| formula | symmetry | system | method | average electron effective mass [mₑ] |
|---|---|---|---|---|
| Ba3CaHf2O8 | P-3m1, trigonal | - | DFT (PBEsol) | 0.42 |
| InTaP2O8 | C2/m, monoclinic | - | r2SCAN meta-GGA | 1.33 |
| LiGe2P3 | Cc, monoclinic | - | DFT-LDA | 0.21 |
| RaMgSbH | P3m1, trigonal | keeping the RaMgAsH lattice | HSE06 hybrid DFT | 0.28 |
| Rb3PoF | Pm-3m | - | HSE06 hybrid DFT | 0.22 |
| In2Ga2SSe3 | Pm, monoclinic | -2.4% biaxial strain parallel to (001) | EV93 | 0.25 |
| Na2MgGeS4 | I-42m | - | r2SCAN meta-GGA | 0.61 |
| Ca2AlTaO6 | Fm-3m | on the lattice of Sr2AlTaO6 | DFT (PBEsol) | 0.78 |